When a (100)-oriented Cd<sub>2</sub>HgS<sub>2</sub>Te surface (I-4m2) (6.5 Å film) is calculated with SevenNet-l3i5 (machine-learned potential), the surface formation energy is 0.2 J m⁻².
When the (100) surface of VAlO3 (P21/m) (4.9 Å film) is calculated with PBEsol+U (remark: not the ground state), the EA is 4.1 eV.
When the (110) surface plane of yttrium tantalate (YTaO<sub>4</sub>) (I4<sub>1</sub>md) (4.9 Å film) is calculated with PBEsol, the surface formation energy is 0.7 J m⁻².
We ran HSE06+D3(BJ) on Pb incorporated on the Ga sublattice (site 1 of 8) in Ga<sub>8</sub>TeSe<sub>5</sub>S<sub>2</sub> (Pm) (1 in 32) (remark: doubtful: it includes the strain energy of another functional's geometry) and found that its energy of substitution is 2.2 eV.
When Ag substituting for Mg in Mg4P6N12S (I-43m) (25% Ag) is calculated with vdW-DF-C09 (remark: doubtful), the M<sub>tot</sub> per cell is 0.002 Bohr magnetons and the highest spin magnetic moment among all atomic sites is 0.000 Bohr magnetons.
When Tl<sub>5</sub>Cl<sub>3</sub>Br<sub>2</sub> (C2/m) is calculated with PBEsol, the average volume per atom is 33 Å³ per atom.
We ran PBEsol on a (11-20)-oriented TaNbN<sub>2</sub> surface (P-6m2) (5.9 Å film) and found that its workfunction is 4.3 eV.
When the (100) surface of Cu8Se (I4/mmm) (11.7 Å film) is calculated with r²SCAN (remark: doubtful), the electronic DOS in a window of about ±0.2 eV centered on the Fermi energy is 0.268 states/eV per atom.